DFT results

Formula  Case  Method  Remark  Quadrupole coupling C_Q of ¹⁷O [MHz]
amorphous InGaZnO4 (cooled at 270 K/ps)  O atom (bonded to 1 In, 1 Ga and 2 Zn; 3.63 Å from the defect) at an O vacancy holding two H (charge +2; as one H on metal and a hydroxyl; the missing O was bonded to 2 In and 1 Ga; nearest metals Ga at 1.8 Å, In at 2.4 Å, Zn at 2.9 Å, In at 3.0 Å and In at 3.7 Å)  LAK on r2SCAN geometries  such values missed their lab check; a learned potential made the glass  -2.82